Computed values

Calculations on orthorhombic ordered Mg₀.₅Hg₀.₅Te (Pmn2₁) with r²SCAN and r²SCAN+rVV10 yield a highest polar longitudinal frequency of 274 cm-1.
With r²SCAN+rVV10, we obtain for AgCu2SbTe4 (I-42m) a calculated band gap with spin-orbit coupling of 0.00 eV.
Calculations on Ba3Ir2O9 (R-3c) (at 300 K) with DFT-r2SCAN yield a frequency below which heat is carried (50%) of 45 cm-1 and a frequency below which heat is carried (90%) of 141 cm-1.
With DFT-r2SCAN, we obtain for trigonal NbLi₂F₆ (P3̄1m) (remark: has imaginary modes) a most imaginary phonon frequency of -111 cm-1 and a highest phonon frequency of 649 cm-1.
Calculations on triclinic Ga₂ZnTe₃Se (P1) with HSE06+SOC yield a undoped conductivity over relaxation time (900 K) of 0.00022 ×10¹⁸ per Ω m s.
With r²SCAN+rVV10, we obtain for defect chalcopyrite ZnGa2Te4 (I-4) (at 600 K) a cubic forces at classical thermal displacements percent of harmonic of 26, a four phonon percent of heat carrying phonons scattering of 14 and a tunnelling percent of conductivity of 3.
With PBEsol+SOC, we obtain for tetragonal diplatinum silicide a plasma energy of 6.7 eV, a root mean square Fermi speed of 0.99 ×10⁶ m/s, a states of both spins at Fermi level of 0.26 per eV per atom, an electron phonon coupling lambda of 0.27, a transport electron phonon coupling of 0.24 and a phonon energy below which half of the transport coupling lies of 10 meV.
With r²SCAN+SOC, we obtain for positive charge carriers (holes) in orthorhombic ZrCs₂Se₃ (Cmcm) a Seebeck coefficient at 900 K (doping 1e+18 per cm³) of 696 μV/K, a Seebeck coefficient at 900 K (doping 1e+19 per cm³) of 498 μV/K, a Seebeck coefficient at 900 K (doping 1e+20 per cm³) of 300 μV/K and a Seebeck coefficient at 900 K (doping 1e+21 per cm³) of 113 μV/K.